First-principles data

Within HISS, Ga-site K in beta-gallium oxide (6-fold O-coordinated Ga site, mean distance 2.00 Å, total magnetic moment 1 μB for q = +1 and 0 μB for q = 0) (remark: the same atoms are lower as another defect; such values missed their lab check) is found to have a relaxation energy (charge +1, from the geometry of charge 0) of 1.32 eV, a Huang Rhys factor (charge +1, from the geometry of charge 0) of 34, an effective phonon energy (charge +1, along the +1/0 configuration coordinate) of 34 meV, a relaxation energy (charge 0, from the geometry of charge +1) of 1.42 eV, a Huang Rhys factor (charge 0, from the geometry of charge +1) of 32 and an effective phonon energy (charge 0, along the +1/0 configuration coordinate) of 40 meV.
Within r²SCAN ΔSCF on r²SCAN+rVV10 geometries, a Si atom (bonded to N and 3 C; one of 2 alike) of intact adsorbed SiMe3(NHSiMe3) on clean (110)-oriented GaAs surface (coverage 0.74 × 10¹⁴ cm⁻²) (remark: its lab check passed, but had no case like this) is found to have a core-level Si 2p3/2 binding energy (from the vacuum level of the adsorbate-free surface, calibrated to one measured line) of 106.20 eV.
Within r²SCAN+rVV10 on r²SCAN geometries, an extra Co atom in amorphous Ta3N5 (charge +1, Fermi level at mid-gap, mean over cells' lowest sites) (remark: not checked against measurements; a learned potential made the glass; the glass settled further in some cells) is found to have a solution energy (against bulk Co) of -0.74 eV and a solution energy (against a free Co atom) of -5.63 eV.
An N atom (in C8H23N2Si; bonded to H, 2 C and Si) of reacted SiH2(NEt2)2 (turned into C8H23N2Si (with H from the slab, on Ru)) on Ru(0001)-(1×1)-H with H in all fcc hollows (coverage 0.63 × 10¹⁴ cm⁻²) was studied in RPBE ΔSCF on r²SCAN+rVV10 geometries (remark: its lab check passed, but had no case like this; other products may be lower), where its core-level N 1s binding energy (from the Fermi level, calibrated to one measured line) equals 400.87 eV.
Within r²SCAN+rVV10, Pca2₁ HfO2 with Ba on 6.25% and W on 6.25% of the cation sites (stress-free, one Hf28Ba2W2O64 SQS, monodomain, 1 = long axis, 3 = polarization direction with fluorite as the nonpolar reference) (remark: not checked against measurements) is found to have an elastic constant C44 of 85 GPa, an elastic constant C55 of 76 GPa and an elastic constant C66 of 111 GPa.
hafnium carbide (Fm-3m) (tensile loading in the [100] direction, uniaxial stress state) was studied in r²SCAN, where its volume change (at 1% tensile strain) equals 0.7 %, its volume change (at 2.5% tensile strain) equals 1.6 %, its volume change (at 5% tensile strain) equals 3.3 % and its volume change (at 7.5% tensile strain) equals 5.0 %.
Within DD-r²SCAN, La-site Co in hexagonal lanthanum oxide (P-3m1) (M_tot = 3 μ_B at q = -1, M_tot = 2 μ_B at q = -2, metastable state at q = -2) (remark: it has rearranged away from the named sites; one vibration describes it poorly; from an extrapolated curve; such values missed their lab check) is found to have a Huang Rhys factor (charge -2, from the geometry of charge -1) of 71.
Within r²SCAN, P on C's site next to P on Si's site in 4H-SiC (P63mc) (4H polytype, charge 0, Cs symmetry, local vibrational mode: the highest of 3, mostly of atoms other than the defect's P, in a phonon gap) is found to have a share of the mode's kinetic energy (on a C 1.81 Å from the defect's P) of 0.31, a share of the mode's kinetic energy (on a C 1.82 Å from the defect's P) of 0.31, a share of the mode's kinetic energy (on a Si 2.56 Å from the defect's P) of 0.05, a share of the mode's kinetic energy (on a Si 2.55 Å from the defect's P) of 0.05 and a share of the mode's kinetic energy (on the defect's P) of 0.04.